## Ca2Ga (space group P-62m)
r2SCAN results
unscreened Drude plasma frequency ħω_p: 2.61 eV
smallest principal value of unscreened ħω_p: 1.07 eV
lowest plasmon energy: 3.77 eV
energy width of the transparent range above the plasmon: 0.00 eV
negative of the ratio of the real to the imaginary part of the permittivity at 633 nm: 1.1
solar-weighted absorptance of an optically thick sample: 38 %

## Nb4W3Rh (space group Pmmm, orthorhombic)
r2SCAN results
unscreened Drude plasma frequency ħω_p: 5.05 eV
smallest principal value of unscreened ħω_p: 4.90 eV
lowest plasmon energy: 14.48 eV
negative of the ratio of the real to the imaginary part of the permittivity at 633 nm: 0.41
solar-weighted absorptance of an optically thick sample: 33 %
daylight transmission at 10 nm thickness: 17 %

## LaPd (space group Cmcm, orthorhombic)
r2SCAN results
unscreened Drude plasma frequency ħω_p: 4.83 eV
smallest principal value of unscreened ħω_p: 4.17 eV
lowest plasmon energy: 10.71 eV
negative of the ratio of the real to the imaginary part of the permittivity at 633 nm: 0.03
solar-weighted absorptance of an optically thick sample: 46 %
daylight transmission at 10 nm thickness: 31 %

## Hf2ZrNbO (space group P4/mmm, tetragonal)
r2SCAN results
unscreened Drude plasma frequency ħω_p: 4.62 eV
smallest principal value of unscreened ħω_p: 4.53 eV
lowest plasmon energy: 9.43 eV
negative of the ratio of the real to the imaginary part of the permittivity at 633 nm: 0.13
solar-weighted absorptance of an optically thick sample: 39 %
daylight transmission at 10 nm thickness: 23 %

## SrCa5Zn6 (space group Cmmm)
r2SCAN results
unscreened Drude plasma frequency ħω_p: 5.25 eV
smallest principal value of unscreened ħω_p: 4.96 eV
lowest plasmon energy: 9.53 eV
negative of the ratio of the real to the imaginary part of the permittivity at 633 nm: 0.15
solar-weighted absorptance of an optically thick sample: 30 %
daylight transmission at 10 nm thickness: 37 %

## Rh2InSi (space group Cmcm, orthorhombic)
r2SCAN results
unscreened Drude plasma frequency ħω_p: 4.51 eV
smallest principal value of unscreened ħω_p: 3.19 eV
lowest plasmon energy: 18.89 eV
solar-weighted absorptance of an optically thick sample: 48 %
daylight transmission at 10 nm thickness: 35 %
bandwidth of hyperbolic dispersion: 0.00 eV

## AuGe3Te4 (space group Imm2, orthorhombic)
r²SCAN+rVV10 results
unscreened Drude plasma frequency ħω_p: 4.63 eV
smallest principal value of unscreened ħω_p: 3.43 eV
lowest plasmon energy: 16.91 eV
negative of the ratio of the real to the imaginary part of the permittivity at 633 nm: 0.64
solar-weighted absorptance of an optically thick sample: 26 %
daylight transmission at 10 nm thickness: 11 %

## YPd2B2C (space group I4/mmm)
r2SCAN results
unscreened Drude plasma frequency ħω_p: 5.01 eV
smallest principal value of unscreened ħω_p: 4.89 eV
lowest plasmon energy: 13.52 eV
solar-weighted absorptance of an optically thick sample: 48 %
daylight transmission at 10 nm thickness: 42 %
bandwidth of hyperbolic dispersion: 0.00 eV

## Rh2TaAl (space group I4/mmm, tetragonal)
r2SCAN results
unscreened Drude plasma frequency ħω_p: 3.54 eV
smallest principal value of unscreened ħω_p: 2.80 eV
lowest plasmon energy: 18.26 eV
solar-weighted absorptance of an optically thick sample: 48 %
daylight transmission at 10 nm thickness: 19 %
bandwidth of hyperbolic dispersion: 0.00 eV

## SnTe5 (space group P2/m)
r²SCAN+rVV10 results
unscreened Drude plasma frequency ħω_p: 4.33 eV
smallest principal value of unscreened ħω_p: 3.74 eV
lowest plasmon energy: 16.80 eV
negative of the ratio of the real to the imaginary part of the permittivity at 633 nm: 0.37
solar-weighted absorptance of an optically thick sample: 30 %
daylight transmission at 10 nm thickness: 12 %

## BaPdSb (space group P63/mmc, hexagonal)
r²SCAN+rVV10 results
unscreened Drude plasma frequency ħω_p: 4.14 eV
smallest principal value of unscreened ħω_p: 1.01 eV
lowest plasmon energy: 2.89 eV
energy width of the transparent range above the plasmon: 0.00 eV
negative of the ratio of the real to the imaginary part of the permittivity at 633 nm: 0.08
solar-weighted absorptance of an optically thick sample: 50 %

## ordered BaPt3Ge0.5Si0.5 (space group C2/m, monoclinic)
r2SCAN results
unscreened Drude plasma frequency ħω_p: 3.42 eV
smallest principal value of unscreened ħω_p: 2.93 eV
lowest plasmon energy: 11.96 eV
solar-weighted absorptance of an optically thick sample: 45 %
daylight transmission at 10 nm thickness: 23 %
bandwidth of hyperbolic dispersion: 0.00 eV

## TbScGe (space group I4/mmm, tetragonal)
r2SCAN results
unscreened Drude plasma frequency ħω_p: 2.27 eV
smallest principal value of unscreened ħω_p: 1.53 eV
lowest plasmon energy: 14.70 eV
solar-weighted absorptance of an optically thick sample: 54 %
daylight transmission at 10 nm thickness: 27 %
bandwidth of hyperbolic dispersion: 0.00 eV

## LaRu2Sn2 (space group I4/mmm, tetragonal)
r2SCAN results
unscreened Drude plasma frequency ħω_p: 3.57 eV
smallest principal value of unscreened ħω_p: 2.91 eV
lowest plasmon energy: 12.84 eV
solar-weighted absorptance of an optically thick sample: 51 %
daylight transmission at 10 nm thickness: 31 %
bandwidth of hyperbolic dispersion: 0.00 eV

## Y2Ni12P7 (space group P-3, trigonal)
r2SCAN results
unscreened Drude plasma frequency ħω_p: 2.48 eV
smallest principal value of unscreened ħω_p: 1.86 eV
lowest plasmon energy: 19.90 eV
negative of the ratio of the real to the imaginary part of the permittivity at 633 nm: 0.07
solar-weighted absorptance of an optically thick sample: 46 %
daylight transmission at 10 nm thickness: 32 %

## Mg2SbN (space group R-3m, rhombohedral)
r2SCAN results
unscreened Drude plasma frequency ħω_p: 6.39 eV
smallest principal value of unscreened ħω_p: 0.30 eV
lowest plasmon energy: 16.42 eV
interband absorption onset energy: 0.62 eV
negative of the ratio of the real to the imaginary part of the permittivity at 633 nm: 0.03
solar-weighted absorptance of an optically thick sample: 42 %

## CaAu4ZnAl2 (space group R-3m)
r2SCAN results
unscreened Drude plasma frequency ħω_p: 6.26 eV
smallest principal value of unscreened ħω_p: 4.27 eV
lowest plasmon energy: 11.42 eV
negative of the ratio of the real to the imaginary part of the permittivity at 633 nm: 0.82
solar-weighted absorptance of an optically thick sample: 26 %
daylight transmission at 10 nm thickness: 25 %

## Ta2NiAl3 (space group R-3m, rhombohedral)
r2SCAN results
unscreened Drude plasma frequency ħω_p: 3.55 eV
smallest principal value of unscreened ħω_p: 3.43 eV
lowest plasmon energy: 19.63 eV
solar-weighted absorptance of an optically thick sample: 46 %
daylight transmission at 10 nm thickness: 24 %
bandwidth of hyperbolic dispersion: 0.00 eV

## ordered Hf0.5Ti0.5NbC2 (space group P2/m, monoclinic)
r2SCAN results
unscreened Drude plasma frequency ħω_p: 5.61 eV
smallest principal value of unscreened ħω_p: 5.50 eV
lowest plasmon energy: 22.53 eV
solar-weighted absorptance of an optically thick sample: 48 %
daylight transmission at 10 nm thickness: 44 %
bandwidth of hyperbolic dispersion: 0.00 eV

## Mg2Rh2Ge3 (space group C2/m, monoclinic)
r2SCAN results
unscreened Drude plasma frequency ħω_p: 4.83 eV
smallest principal value of unscreened ħω_p: 4.17 eV
lowest plasmon energy: 17.79 eV
solar-weighted absorptance of an optically thick sample: 45 %
daylight transmission at 10 nm thickness: 29 %
bandwidth of hyperbolic dispersion: 0.00 eV

## IrAl5 (space group I4/mcm)
r2SCAN results
unscreened Drude plasma frequency ħω_p: 2.60 eV
smallest principal value of unscreened ħω_p: 2.47 eV
lowest plasmon energy: 18.20 eV
solar-weighted absorptance of an optically thick sample: 48 %
daylight transmission at 10 nm thickness: 18 %
bandwidth of hyperbolic dispersion: 0.00 eV

## Ti3NiIr2ZnAl2 (space group Amm2, orthorhombic)
r2SCAN results
unscreened Drude plasma frequency ħω_p: 1.85 eV
smallest principal value of unscreened ħω_p: 1.56 eV
lowest plasmon energy: 15.27 eV
solar-weighted absorptance of an optically thick sample: 44 %
daylight transmission at 10 nm thickness: 18 %
bandwidth of hyperbolic dispersion: 0.00 eV

## Mg4AgGa (space group C2/m, monoclinic)
r2SCAN results
unscreened Drude plasma frequency ħω_p: 7.42 eV
smallest principal value of unscreened ħω_p: 7.18 eV
lowest plasmon energy: 11.24 eV
negative of the ratio of the real to the imaginary part of the permittivity at 633 nm: 1.6
solar-weighted absorptance of an optically thick sample: 17 %
daylight transmission at 10 nm thickness: 18 %

## Pd3Bi (space group I4/mmm, tetragonal)
r2SCAN results
unscreened Drude plasma frequency ħω_p: 4.87 eV
smallest principal value of unscreened ħω_p: 4.28 eV
lowest plasmon energy: 6.46 eV
negative of the ratio of the real to the imaginary part of the permittivity at 633 nm: 0.17
solar-weighted absorptance of an optically thick sample: 37 %
daylight transmission at 10 nm thickness: 22 %